r2SCAN+rVV10 shifted to the HSE06 gap predicts that tetragonal Na3I2Br (I4/mmm) has an onset of direct absorption at 1 per μm of 4.86 eV, a computed onset above band gap of 0.04 eV, an onset of direct absorption at 10 per μm of 5.88 eV, a direct absorption at 589 nm of 0.00 per μm and an efficiency of an ideal solar cell 0.5 μm thick by direct absorption of 0.0 %.
r2SCAN+rVV10 shifted to the HSE06 gap predicts that triclinic C30H40CoN6 (P-1) has an onset of direct absorption at 1 per μm of 4.70 eV, a computed onset above band gap of 0.94 eV, an onset of direct absorption at 10 per μm of 4.75 eV, a direct absorption at 589 nm of 0.00 per μm and an efficiency of an ideal solar cell 0.5 μm thick by direct absorption of 0.0 %.
r2SCAN+rVV10 shifted to the HSE06 gap gives monoclinic CdLiCsBr4 (P21/m) an onset of direct absorption at 1 per μm of 4.26 eV, a computed onset above band gap of 0.07 eV, an onset of direct absorption at 10 per μm of 5.02 eV, a direct absorption at 589 nm of 0.00 per μm and an efficiency of an ideal solar cell 0.5 μm thick by direct absorption of 0.0 %.
r2SCAN+U+rVV10 shifted to the HSE06 gap predicts that triclinic FeH10C8O12 (P-1) has an onset of direct absorption at 1 per μm of 2.92 eV, a computed onset above band gap of 0.08 eV, an onset of direct absorption at 10 per μm of 3.28 eV, a direct absorption at 589 nm of 0.00 per μm and an efficiency of an ideal solar cell 0.5 μm thick by direct absorption of 4.2 %.
r2SCAN+rVV10 shifted to the HSE06 gap gives C12H14N4O3 (P-1) an onset of direct absorption at 1 per μm of 4.88 eV, a computed onset above band gap of 0.03 eV, an onset of direct absorption at 10 per μm of 4.88 eV, a direct absorption at 589 nm of 0.00 per μm and an efficiency of an ideal solar cell 0.5 μm thick by direct absorption of 0.0 %.
r2SCAN+rVV10 shifted to the HSE06 gap gives orthorhombic Pb2TlCsCl6 (Amm2) an onset of direct absorption at 1 per μm of 3.30 eV, a computed onset above band gap of 0.09 eV, an onset of direct absorption at 10 per μm of 3.98 eV, a direct absorption at 589 nm of 0.00 per μm and an efficiency of an ideal solar cell 0.5 μm thick by direct absorption of 2.2 %.
r2SCAN shifted to the HSE06 gap predicts that Mg3SiO4F2 (Pnma) has an onset of direct absorption at 1 per μm of 7.85 eV, a computed onset above band gap of 0.66 eV, an onset of direct absorption at 10 per μm of 8.43 eV, a direct absorption at 589 nm of 0.00 per μm and an efficiency of an ideal solar cell 0.5 μm thick by direct absorption of 0.0 %.
r2SCAN+rVV10 shifted to the HSE06 gap predicts that monoclinic C14H7N3O6 (P2/c) has an onset of direct absorption at 1 per μm of 3.50 eV, a computed onset above band gap of 0.36 eV, an onset of direct absorption at 10 per μm of 4.15 eV, a direct absorption at 589 nm of 0.00 per μm and an efficiency of an ideal solar cell 0.5 μm thick by direct absorption of 1.3 %.
r2SCAN+rVV10 shifted to the HSE06 gap gives triclinic C4H10N14O3 (P-1) an onset of direct absorption at 1 per μm of 3.56 eV, a computed onset above band gap of 0.09 eV, an onset of direct absorption at 10 per μm of 4.55 eV, a direct absorption at 589 nm of 0.00 per μm and an efficiency of an ideal solar cell 0.5 μm thick by direct absorption of 0.9 %.
r2SCAN shifted to the HSE06 gap gives rhombohedral Rh3GaLi4O8 (R-3m) an onset of direct absorption at 1 per μm of 3.59 eV, a computed onset above band gap of 0.22 eV, an onset of direct absorption at 10 per μm of 3.79 eV, a direct absorption at 589 nm of 0.00 per μm and an efficiency of an ideal solar cell 0.5 μm thick by direct absorption of 1.0 %.
r2SCAN+U shifted to the HSE06 gap predicts that Ca5Co2Sc2O12 (C2) has an onset of direct absorption at 1 per μm of 3.24 eV, a computed onset above band gap of 0.12 eV, an onset of direct absorption at 10 per μm of 3.58 eV, a direct absorption at 589 nm of 0.00 per μm and an efficiency of an ideal solar cell 0.5 μm thick by direct absorption of 2.6 %.
r2SCAN+U shifted to the HSE06 gap predicts that monoclinic WCoYNaO6 (P21) has an onset of direct absorption at 1 per μm of 3.89 eV, a computed onset above band gap of 0.19 eV, an onset of direct absorption at 10 per μm of 4.28 eV, a direct absorption at 589 nm of 0.00 per μm and an efficiency of an ideal solar cell 0.5 μm thick by direct absorption of 0.2 %.